Calculated properties

Compound	Space group	System	Method	Remark	avg. transverse strain εT [%]
Ga3PAsSb	P3m1	-1% uniaxial strain along [0001]	DFT (r2SCAN)	-	0.183
WNi7	P-6m2	-1.5% uniaxial strain along [1-100]	DFT (r2SCAN)	-	0.487
Hf2Ti2Al3	P6/mmm	+3% uniaxial strain along [1-100]	DFT (r2SCAN)	-	-0.539
α-Zn3P2	P42/nmc	-1.2% uniaxial strain along [001]	DFT (r2SCAN)	-	0.390
Ni8Zn	I4/mmm	-2% uniaxial strain along [110]	DFT (PBEsol)	-	0.795
RhLiZnGa	Pm	+1.5% uniaxial strain along [001]	DFT (r2SCAN)	-	-0.346
rhombohedral Bi	R-3m	+1.5% uniaxial strain along [11-20]	DFT (r2SCAN)	-	-0.618
InMn2Rh3	P4/mmm	-0.8% uniaxial strain along [001]	DFT (PBEsol)	-	0.291
GaAl5P6	P31m	-0.5% uniaxial strain along [11-20]	DFT (PBEsol)	-	0.128
SrGa2	P6/mmm	+3% uniaxial strain along [1-100]	DFT (r2SCAN)	-	-0.492
hexagonal YSi2	-	+2% uniaxial strain along [0001]	DFT (r2SCAN)	-	-0.393
ZrTi2Si2	P4/mbm	-3% uniaxial strain along [001]	DFT (r2SCAN)	-	0.702
ScInN2	P3m1	-1.2% uniaxial strain along [0001]	DFT (r2SCAN)	-	0.396
D019 Ti3Sn	P63/mmc	-0.75% uniaxial strain along [0001]	DFT (r2SCAN)	-	0.189
CdBi2S4	R-3m	+0.75% uniaxial strain along [1-100]	HSE06+D3	-	-0.240
Mn2RuAuSb2	P-4m2	+2% uniaxial strain along [110]	DFT (PBEsol)	-	-0.827
In3Ga3P5As	P3m1	+2% uniaxial strain along [1-100]	DFT (r2SCAN)	-	-0.483
AlGaN2	P3m1	-1.2% uniaxial strain along [0001]	DFT (PBEsol)	-	0.247
CdZn5S6	R3	+3% uniaxial strain along [11-20]	hybrid DFT (HSE06)	-	-0.882
AlGeTaO6	P42nm	+2% uniaxial strain along [001]	hybrid DFT (HSE06)	-	-0.602
GdGa2	P6/mmm	+3% uniaxial strain along [1-100]	DFT (PBEsol)	-	-0.947
Nb2TiMo	P4/mmm	+0.5% uniaxial strain along [001]	DFT (r2SCAN)	-	-0.152
L12 TiCo3	Pm-3m	+2.4% uniaxial strain along [111]	DFT (PBEsol)	doubtful	-0.541
Sc2InN	R-3m	-1% uniaxial strain along [0001]	DFT (r2SCAN)	-	0.180
TiCo5Al4	P4/mmm	+1% uniaxial strain along [110]	DFT (PBEsol)	-	-0.219
Zr2Co2Sn	P4/mbm	-1.5% uniaxial strain along [001]	DFT (r2SCAN)	-	0.550
Sc2Cu2Ga	P4/mbm	-1.2% uniaxial strain along [110]	DFT (r2SCAN)	-	0.385
Sc4Fe	I4/m	+1.5% uniaxial strain along [001]	DFT (r2SCAN)	-	-0.448
TmCuGe	P63mc	-1.2% uniaxial strain along [11-20]	DFT (PBEsol)	-	0.517
MgInSnSb	P4mm	+0.75% uniaxial strain along [001]	DFT (r2SCAN)	-	-0.276
H2Ca2O3	P-3m1	-1.6% uniaxial strain along [11-20]	r2SCAN+rVV10	-	0.341
ZrMo2O8	P-3m1	+1% uniaxial strain along [1-100]	HSE06+D3	-	-0.558